Calculated properties

According to r²SCAN, tetragonal Ca₃Ag₂Ga (space group P4/mmm, #123) has a C11 of 59.1 GPa, a C12 of 30.2 GPa, a C13 of 32.9 GPa, a C33 of 59.7 GPa, a C44 of 28.1 GPa and a C66 of 27.1 GPa. At the r²SCAN level, orthorhombic FePd₃ (space group Imm2, #44) shows a C11 of 230 GPa, a C12 of 135 GPa, a C13 of 147 GPa, a C22 of 287 GPa, a C23 of 121 GPa and a C33 of 260 GPa. At the r²SCAN level, orthorhombic TiV₂B (space group Cmcm, #63) shows a C44 of 16.7 GPa, a C55 of 114 GPa and a C66 of 89.7 GPa. At the r2SCAN+U level, monoclinic Sr₄CrMoO₈ (space group C2/m, #12) shows a C11 of 239 GPa, a C12 of 77.4 GPa, a C13 of 102 GPa, a C22 of 251 GPa, a C23 of 77.2 GPa and a C33 of 239 GPa. At the r2SCAN+rVV10 level, CuInGeSe4 (space group I-4) shows a C11 of 58.5 GPa, a C12 of 23.4 GPa, a C13 of 35.7 GPa, a C33 of 57.5 GPa, a C44 of 31.8 GPa and a C66 of 22.8 GPa. According to r²SCAN, LiCuO2 (space group C2/m) has a C11 of 115 GPa, a C12 of 35.0 GPa, a C13 of 34.0 GPa, a C22 of 387 GPa, a C23 of 66.7 GPa and a C33 of 193 GPa. At the r²SCAN level, Ca2NiPtSn4 (space group Amm2) shows a C11 of 104 GPa, a C12 of 77.1 GPa, a C13 of 39.3 GPa, a C22 of 133 GPa, a C23 of 39.7 GPa and a C33 of 87.0 GPa. According to r²SCAN, monoclinic HfTa₂NbC₄ (space group P2/m, #10) has a C11 of 594 GPa, a C12 of 152 GPa, a C13 of 180 GPa, a C22 of 595 GPa, a C23 of 181 GPa and a C33 of 562 GPa. According to r²SCAN, monoclinic Sr₈NiAu₂ (space group C2/m, #12) has a C46 of 3.6 GPa. At the r2SCAN+rVV10 level, PbSe2 (space group Pa-3) shows a C11 of 61.1 GPa, a C12 of 34.3 GPa and a C44 of 5.2 GPa. At the r²SCAN level, orthorhombic Co₅Ga₃ (space group Cmmm, #65) shows a C44 of 50.1 GPa, a C55 of 130 GPa and a C66 of 131 GPa. According to r2SCAN+rVV10, monoclinic BiPaS₄ (space group C2/m, #12) has a C44 of 32.9 GPa, a C55 of 24.6 GPa, a C66 of 13.0 GPa, a C15 of -10.9 GPa, a C25 of -6.8 GPa and a C35 of -27.0 GPa. At the r2SCAN+rVV10 level, anorpiment (As2S3) (space group P-1) shows a C45 of -0.2 GPa, a C46 of -0.1 GPa and a C56 of 1.2 GPa. According to r²SCAN, monoclinic Mn₃Ga₂Al₂ (space group C2/m, #12) has a C11 of 179 GPa, a C12 of 77.0 GPa, a C13 of 39.0 GPa, a C22 of 166 GPa, a C23 of 53.4 GPa and a C33 of 207 GPa. At the r²SCAN level, monoclinic NaPr₂(SO₄)₂F₃ (space group C2/c, #15) shows a C11 of 142 GPa, a C12 of 47.9 GPa, a C13 of 67.6 GPa, a C22 of 173 GPa, a C23 of 70.0 GPa and a C33 of 152 GPa. At the r²SCAN level, LaTiSbO6 (space group P312) shows a C11 of 266 GPa, a C12 of 132 GPa, a C13 of 95.7 GPa, a C33 of 172 GPa, a C44 of 56.5 GPa and a C15 of 25.3 GPa. At the r²SCAN level, orthorhombic NbNiP (space group Pnma, #62) shows a C44 of 117 GPa, a C55 of 106 GPa and a C66 of 129 GPa. According to r2SCAN+rVV10, monoclinic SbN₂Te₂ (space group C2/m, #12) has a C11 of 45.7 GPa, a C12 of 22.0 GPa, a C13 of 3.5 GPa, a C22 of 44.1 GPa, a C23 of 3.6 GPa and a C33 of 11.0 GPa. At the r²SCAN level, orthorhombic Er₃Pt (space group Pnma, #62) shows a C11 of 102 GPa, a C12 of 43.7 GPa, a C13 of 51.7 GPa, a C22 of 76.1 GPa, a C23 of 48.0 GPa and a C33 of 101 GPa. At the r2SCAN+U level, triclinic ZnVP₂O₇ (space group P1̄, #2) shows a C11 of 202 GPa, a C12 of 42.3 GPa, a C13 of 44.6 GPa, a C22 of 186 GPa, a C23 of 46.1 GPa and a C33 of 160 GPa. At the r²SCAN level, tetragonal LiRhSn₄ (space group I4/mcm, #140) shows a C11 of 153 GPa, a C12 of 33.9 GPa, a C13 of 31.4 GPa, a C33 of 141 GPa, a C44 of 38.2 GPa and a C66 of 53.0 GPa. According to r²SCAN, WNi12Zn3 (space group P4/mmm) has a C11 of 285 GPa, a C12 of 173 GPa, a C13 of 174 GPa, a C33 of 270 GPa, a C44 of 138 GPa and a C66 of 134 GPa. At the r²SCAN level, monoclinic ErAgW₂O₈ (space group C2/m, #12) shows a C46 of 5.6 GPa. According to r²SCAN, tetragonal ScNb₂Ga₂ (space group P4/mbm, #127) has a C11 of 254 GPa, a C12 of 63.2 GPa, a C13 of 102 GPa, a C33 of 213 GPa, a C44 of 116 GPa and a C66 of 86.8 GPa. According to r2SCAN+U, Zn2MnTa2O8 (space group C2/c) has a C44 of 71.2 GPa, a C55 of 46.4 GPa, a C66 of 29.8 GPa, a C15 of 2.1 GPa, a C25 of -2.7 GPa and a C35 of -1.4 GPa. At the r2SCAN+rVV10 level, trigonal BiI₃ (space group P3̄1m, #162) shows a C11 of 26.3 GPa, a C12 of 8.3 GPa, a C13 of 4.9 GPa, a C33 of 17.9 GPa, a C44 of 4.4 GPa and a C15 of 1.9 GPa. At the r²SCAN level, tetragonal ordered SrIn₀.₅Ga₂Al₁.₅ (space group P4̄m2, #115) shows a C11 of 89.2 GPa, a C12 of 45.6 GPa, a C13 of 27.5 GPa, a C33 of 131 GPa, a C44 of 27.3 GPa and a C66 of 32.0 GPa. At the r²SCAN level, Ti3NbZn2 (space group P4/mmm) shows a C11 of 136 GPa, a C12 of 107 GPa, a C13 of 88.4 GPa, a C33 of 162 GPa, a C44 of 61.0 GPa and a C66 of 86.9 GPa. At the r²SCAN level, InGa2AlS6 (space group C2/c) shows a C44 of 49.0 GPa, a C55 of 41.7 GPa, a C66 of 28.1 GPa, a C15 of 7.9 GPa, a C25 of 14.5 GPa and a C35 of -15.5 GPa. According to r²SCAN, tetragonal UNi₄P₂ (space group P4₂/mnm, #136) has a C11 of 242 GPa, a C12 of 159 GPa, a C13 of 146 GPa, a C33 of 307 GPa, a C44 of 87.0 GPa and a C66 of 93.1 GPa. According to r2SCAN+rVV10, triclinic Sr₂InS₄ (space group P1̄, #2) has a C24 of 1.9 GPa, a C25 of -0.6 GPa, a C26 of -1.0 GPa, a C34 of -11.7 GPa, a C35 of 0.1 GPa and a C36 of -0.1 GPa. According to r2SCAN+U, BiMnO(PO4) (space group P-1) has a C44 of 40.7 GPa, a C55 of 38.5 GPa, a C66 of 33.9 GPa, a C14 of 5.3 GPa, a C15 of -3.3 GPa and a C16 of 14.2 GPa.